Computed values

formula; functional; remark; distance to the closest Zr atom at the transition state for the easiest surface hop [Å]; transition-state height above the clean surface's topmost atom, for the lowest-barrier hop [Å]; q_Bader(TS), lowest-barrier hop [e]; abs(ms) of the adatom from Hirshfeld partitioning, saddle point of the lowest-barrier hop [μB]
single C adatom on clean ZrN(100); r²SCAN+rVV10; the program warned about an electronic state; 2.14; 1.45; -1.01; 0.00